Computed values

Q: What does B3LYP-D4/C-PCM with no outer waters give for the dication [Zr(H3SiO4)2(H2O)6]²⁺ in water (dodecahedral, singlet, ligand bound by 2 O, protonated at O ×6; ligand, in any protonation state: silicate)?
A: The shortest Zr–O_lig distance is 1.998 angstrom, the longest Zr–O bond to the ligand is 2.006 angstrom, the min. Zr–water bond length is 2.287 angstrom and the maximum Zr–O(water) bond length is 2.376 angstrom.